First-principles data

TASK predicts that an interstitial H atom near the interface of Al$_2$O$_3$ with GaN(0001) (in the GaN layer, 1.3 Å from its Ga-polar (0001) boundary with Al$_2$O$_3$ (interface 1), +1 state bonded to 1 N, -1 state to 1 Ga) (remark: one site in one model; the H stays a proton, with its electrons on the stack's own atoms; its depth differs with its charge; the same calculation in HSE06 missed its lab check) has an effective correlation energy U (charge 0) of -0.99 eV.
ωB97M-V/SMD//B3LYP-D4 with 12 explicit outer waters predicts that the aqueous equilibrium [Cu(H2O)6]²⁺ + SO3²⁻ ⇌ [Cu(SO3)(H2O)3] + 3 H2O (ligand, in any protonation state: sulfite) (remark: this method missed its lab check; the method's mean absolute error on like measurements is 1.8 log units) has a log10 of the binding constant at 25 °C of 6.7 and a standard Gibbs energy of reaction at 25 °C of -38.0 kJ/mol.
rev-vdW-DF2 predicts that the O$_3$/Cu(111) adsorption system (remark: this method missed its lab check; some starts fell apart, so it may be short-lived) has an adsorption energy (negative if bound) of -2.43 eV and a formation energy (against H2O(g) and H2(g)) of 6.16 eV.
harmonic transition-state theory on RPBE//rev-vdW-DF2 predicts that MoNF$_4$* decomposition to MoNF$_3$* + F* over Mo/N-terminated β-Mo$_2$N(001) (remark: the barrier may be too low, as DFT didn't follow the whole path) has a log10 of the forward rate constant in s⁻¹ (200 °C) of 10.3, a log10 of the forward rate constant in s⁻¹ (300 °C) of 10.7, a log10 of the forward rate constant in s⁻¹ (400 °C) of 11.0 and a log10 of the backward rate constant in s⁻¹ (300 °C, per site at unit coverages) of 6.5.
r²SCAN+rVV10//rev-vdW-DF2 gives scission of surface-bound CHCC into surface-bound CH and C2 on Ru(10$\bar{1}$5) (remark: not checked against measurements) a reaction energy (each species adsorbed separately) of -0.72 eV.
r2SCAN gives an N dangling bond (backed by two Si) with added H near the interface of nitrided SiO2 on Si0.75Ge0.25(110) strained to Si (at a depth of 0.2 Å in the Si$_{0.75}$Ge$_{0.25}$ from interface 2) (remark: one site in one model; this method missed its lab check) a N-H bond length (charge state 0) of 1.016 Å, a harmonic N-H stretch wavenumber (charge state 0) of 3441 cm-1, an anharmonic N-H stretch wavenumber (charge state 0) of 3253 cm-1, a harmonic N-D stretch wavenumber (charge state 0) of 2514 cm-1 and an anharmonic N-D stretch wavenumber (charge state 0) of 2414 cm-1.
rev-vdW-DF2 predicts that the NiF–NiSi(010) adsorption system (nickel/silicon surface termination, Miller indices in the b < a < c setting) (remark: this method missed its lab check) has a formation energy (against Ni(s), HF(g) and H2(g)) of -0.71 eV.
DD-PBE0 on HSE06 geometries gives the Co interstitial (Co$_\text{i}$) in wurtzite GaN (charge +2, spin 3/2, about C3v symmetry, nucleus: Ga with 4 N at 1.90 to 2.02 Å and 1 Co at 2.58 Å, 2.58 Å from the atom with the most spin, mean of 3 alike) (remark: the sign means little, as η is near 1) a quadrupole coupling eQVzz/h of ⁶⁹Ga of -27.2 MHz.
r²SCAN on rescaled PBEsol geometries gives decohesion at a (0001) layer of silicon atoms substituting for cobalt in hexagonal Co [#194] (silicon sheet concentration 4.78/nm², equivalent to 1 in every 4 primitive planar cells, neutral supercell, split at an interlayer distance of 1.98 Å) (remark: the same calculation in PBEsol missed its lab check) a change in the relaxed work of separation per Si atom (its segregation energy from the crystal to the new surface, negative if it embrittles) of -0.58 eV and a relative change in the relaxed work of separation (from the pure crystal's) of -10.1 %.
r2SCAN gives S at the Si position (S$_\text{Si}$) in 4H-SiC (4H host, defect of charge +2 at the Si site having 4 C atoms between 1.88 and 1.89 Å away) (remark: such values missed their lab check) an initial-state C 1s binding-energy shift from the perfect crystal (mean over 4 atoms 1.8 Å from the defect's centre) of 2.49 eV.
LDA gives a parallel bilayer of WS2 on MoS2 sliding from AbA BcB to AbA CaC stacking (stacking written from the bottom layer up, anion sites capitalized, lattice mismatch fully accommodated by strain) (remark: not checked against measurements) a lattice constant of 3.126 Å, a change in the electrostatic potential step (vacuum above minus below) of 164.9 mV, a switchable 2D polarization (half the magnitude of the change in the vertical dipole per area) of 0.730 pC/m, a sliding barrier (out of AbA CaC stacking) of 19.30 meV per unit cell, a sliding barrier per area (out of AbA CaC stacking) of 2.281 meV/Å² and a sliding barrier (out of AbA BcB stacking) of 17.76 meV per unit cell.
PBE0-D3(BJ)/SMD//B3LYP-D4 gives the cleavage of the Si–H bond in the SiGe cluster model Si(GeH$_3$)$_3$-H by aqueous F⁻ (3 additional explicit water molecules, 1 M etchant, associative mechanism) (remark: this method missed its lab check) a Gibbs energy of the reactant complex relative to the separated reactants (25 °C) of 30.0 kJ/mol, a Gibbs energy of the first transition state relative to the separated reactants (Si-F forms, 25 °C) of 76.3 kJ/mol, a Gibbs energy of the intermediate relative to the separated reactants (adduct, 25 °C) of 59.8 kJ/mol, a Gibbs energy of the second transition state relative to the separated reactants (Si-H breaks and H transfer, 25 °C) of 121.2 kJ/mol and a Gibbs energy of the product complex relative to the separated reactants (25 °C) of 11.5 kJ/mol.
PBE0-D3(BJ)//ωB97X-D3(BJ) predicts that the gas-phase silylation Sc(MeCp)3 + SiH4 → Sc(MeCp)2(SiH3) + MeCpH (MeCpH: 1-methylcyclopentadiene) (remark: not checked against measurements; the saddle lies below the separated products) has an activation enthalpy at 298 K (from separated reactants, singlet path) of 68.2 kJ/mol.
PBEsol on r²SCAN+rVV10 geometries gives a T-phase (P42/nmc) Hf$_{0.5}$Zr$_{0.5}$O$_2$ (110) film with 6 layers of metal ions and vacuum on both sides (orientation given in the axes of a 3.6 × 3.6 × 5.2 Å cell, Hf planes alternating with Zr planes, 1 H$_2$O per surface, in-plane cell area 26 Å²) (remark: not checked against measurements; it may have no barrier to the lower form; only metastable) an energy relative to the bulk monoclinic (P21/c) phase and free H2O at 0 K of 298.7 meV per cation.
ωB97M-V//r²SCAN+rVV10 gives dicobalt hexacarbonyl tert-butylacetylene adsorbed on Si(100)-(2×1), with one Cl on each dimer atom (intact molecule, surface coverage 0.42 nm^-2) (remark: not checked against measurements) an adsorption energy (negative if bound) of -0.72 eV.
RPBE predicts that the Σ49 (853)[-111] symmetric tilt grain boundary in fcc Al (remark: the same calculation in r2SCAN missed its lab check) has a grain boundary energy of 0.505 J/m².
ωB97M-V//ωB97X-D3(BJ) predicts that gaseous SiMe3(StBu) (name: (tert-butanethiolato)trimethylsilane) has a S 3p share of the extra electron's orbital in the fragmented anion of 76 %, a C 2p share of the extra electron's orbital in the fragmented anion of 16 % and a root-mean-square radius of the extra electron's orbital in the fragmented anion of 2.1 Å.
HSE06-D3(BJ)//r²SCAN+rVV10 predicts that the etch step *Al + *NH2 + HCl(g) → *Al-Cl + NH3(g) (HCl turning NH2 into NH3) on NH$_2$/NH$_3$-terminated AlN(0001) (3:1 ratio, all topmost Al sites occupied) (1.00 nm² surface cell) (remark: one edge is a state of the slab's back; the polar slab has an unscreened field) has a computed gap of the thin slab with its surface states (before the step) of 3.42 eV, a highest occupied level of the slab (before the step, relative to vacuum) of -5.89 eV and a lowest unoccupied level of the slab (before the step, relative to vacuum) of -2.47 eV.
PBEsol predicts that Sc3Ni2Si3 [Cmcm] (r2SCAN structure, axes a < b < c) has a ballistic conductance per area (across the (001) plane) of 0.213 ×10¹⁵ S/m², a ballistic conductance per area (across the (100) plane) of 0.315 ×10¹⁵ S/m², a ballistic conductance per area (across the (010) plane) of 0.308 ×10¹⁵ S/m², a ballistic conductance per area (across the (110) plane) of 0.318 ×10¹⁵ S/m², a ballistic conductance per area (across the (101) plane) of 0.309 ×10¹⁵ S/m² and a ballistic conductance per area (across the (011) plane) of 0.283 ×10¹⁵ S/m².
rev-vdW-DF2 gives SiH$_3$SiH$_2$SiH$_2$ adsorbed on Si-terminated t-WSi$_2$(112) (remark: this method missed its lab check) a formation energy (against SiH4(g) and H2(g)) of -1.07 eV.
HSE06 (relaxed in HSE06) gives H interstitial in 3:1:2 (In:Ga:Zn) amorphous In-Ga-Zn oxide (simulation cell of 168 atoms, sample ID 4, Fermi level at the conduction band bottom, energies vs. ½H$_2$) (remark: a learned potential made the glass; the activation energy is too high, to judge by measurements) a lowest formation energy plus long-range migration barrier (charge +1) of -0.10 eV.
optB88-vdW//rev-vdW-DF2 gives the reaction RhO(chd)* → Rh(chd)* + O* on Rh(111) (chd: 1,3-cyclohexadiene) (remark: this method puts whole depositions too far uphill) a reaction energy (each species adsorbed separately) of -0.15 eV.
r2SCAN predicts that monoclinic (P21/c) ZrO2 with Mg on 3.12% of the cation sites and W on 3.12% of the cation sites (stress-free, one quasi-random Zr30MgWO64 cell) (remark: not checked against measurements) has a mean optical permittivity of 4.88.
r²SCAN+rVV10//rev-vdW-DF2 gives the reaction SiC* → C* + Si* on Si-terminated PtSi(011) (axes b < a < c) (remark: the same calculation in rev-vdW-DF2 missed its lab check) an activation barrier from the adsorbed reactant of 1.26 eV.
optB88-vdW//rev-vdW-DF2 predicts that CH$_3$CH$_2$CH$_2$CH$_3$ adsorbed on the (111) facet of CoSi$_2$ with Si as the terminating layer (remark: the same calculation in rev-vdW-DF2 missed its lab check on binding energies) has a harmonic free energy of adsorption at 10 Pa (200 °C) of 0.67 eV, a harmonic free energy of adsorption at 10 Pa (300 °C) of 0.89 eV and a harmonic free energy of adsorption at 10 Pa (400 °C) of 1.12 eV.
r²SCAN+rVV10 predicts that 1H-WS$_2$ monolayer, free-standing, with one top-side S point vacancy and one Re atom (remark: not checked against measurements; from below, a trap on the path costs more to leave) has a barrier to pass through the sheet from where it lands (from above) of 4.32 eV and a barrier to pass through the sheet from where it lands (from below) of 1.73 eV.
r²SCAN+rVV10 on rescaled rev-vdW-DF2 geometries gives substitutional Pt at the Al site 2.1 Å below the Al/Ru-terminated RuAl(110) surface (remark: the same calculation in rev-vdW-DF2 missed its lab check on pure metals; the slab may have a lower magnetic state) a substitution energy (Pt taken from solid Pt, Al returned to solid Al) of 1.85 eV and a segregation energy (from the like site 4.2 Å deep, negative if this site is favored) of -0.06 eV.
r²SCAN on PBEsol geometries predicts that hydrogen atoms randomly occupying carbon lattice sites in cubic TiC [#225] (5.8 defects per 100 lattice sites, i.e. 12% of the C sublattice) has a density of states at the Fermi level of 0.23 states/(eV atom).
harmonic transition-state theory on RPBE//rev-vdW-DF2 predicts that the reaction CH3C(O)O* + O* → CH2C(O)O* + OH* on Mo(111) has a log10 of the forward rate constant in s⁻¹ (200 °C, per site at unit coverages) of 6.1, a log10 of the forward rate constant in s⁻¹ (300 °C, per site at unit coverages) of 7.1, a log10 of the forward rate constant in s⁻¹ (400 °C, per site at unit coverages) of 7.8 and a log10 of the backward rate constant in s⁻¹ (300 °C, per site at unit coverages) of 9.9.
r2SCAN predicts that tetragonal P42/nmc HfO$_2$ with Ba and Mo substituting 6.25% and 6.25% of the cations, respectively (cell and ions relaxed to zero stress, single Hf$_{28}$Ba$_2$Mo$_2$O$_{64}$ SQS cell) (remark: not checked against measurements; the tetragonal cell is distorted, and is tetragonal only on average) has a mean optical permittivity of 4.81.
PBE0-D3(BJ)/SMD//B3LYP-D4 predicts that hydrolytic Ge–F scission in Ge(OH)$_3$-F by H$_3$O⁺ under acidic aqueous conditions (3 additional explicit water molecules, 1 M etchant, associative mechanism) (remark: this method missed its lab check; probably too high, as the hydronium must stay beside the bond) has a Gibbs energy of the reactant complex relative to the separated reactants (25 °C) of 25.0 kJ/mol, a Gibbs energy of the first transition state relative to the separated reactants (Ge-O forms, 25 °C) of 38.1 kJ/mol, a Gibbs energy of the intermediate relative to the separated reactants (adduct, 25 °C) of 33.1 kJ/mol, a Gibbs energy of the second transition state relative to the separated reactants (Ge-F breaks and 2 H transfers, 25 °C) of 66.6 kJ/mol and a Gibbs energy of the product complex relative to the separated reactants (25 °C) of 32.9 kJ/mol.
r²SCAN+rVV10 gives a free-standing (-101) film of 7 cation layers cut from monoclinic (P21/c) ZrO2 (bare) (remark: not checked against measurements) an effective coordination number in cation layer 1 (counted from the surface, mean of both faces) of 4.8, an effective coordination number in cation layer 2 (counted from the surface, mean of both faces) of 6.8, an effective coordination number in cation layer 3 (counted from the surface, mean of both faces) of 7.0 and an effective coordination number in cation layer 4 (counted from the surface, mean of both faces) of 6.7.